Simulation summary

Calculations on a (110) slab of RbAgC2 (space group P4/mmm) (slab thickness = 12.6 Å) with r2SCAN+rVV10 yield an ionization potential of 5.05 eV.
Calculations on Hf2TiN2 (space group C2/m) with DFT (PBEsol) yield a density of states within about 0.4 eV of the Fermi level of 0.448 states/eV per atom, a shear modulus (Hill average) of 127.1 GPa, a Young's modulus (Hill average) of 319.2 GPa, a Poisson's ratio (Hill average) of 0.256, a longitudinal speed of sound in a polycrystal of 5.877 km/s and a transverse speed of sound in a polycrystal of 3.366 km/s.
With HSE06 hybrid DFT, we obtain for a (100) slab of CoPSe (space group P2_1/c) (slab thickness = 11.1 Å) (remark: doubtful: it includes the strain energy of another functional's geometry) a surface energy of 0.63 J/m2.
Calculations on Rh substituting for Si (Rh_{Si}) in L12 Ni3Si (1 of 8 replaced) with HSE06 hybrid DFT yield a density of states within about 0.4 eV of the Fermi level of 0.537 states/eV per atom.